DFT results

r²SCAN+D3(BJ) run on SnSb3Te6 (Cm, No. 8) finished: density of states within about 0.2 eV of the Fermi energy = 0.328 states/eV per atom
r²SCAN+D3(BJ) run on UO2F2 (R-3m, No. 166), 2D form, 2 layers finished: average nearest-neighbor distance ⟨dNN⟩ = 2.021 Å, vertical height h between the lowest and highest atoms = 8.657 Å, average layer-to-layer distance = 5.161 Å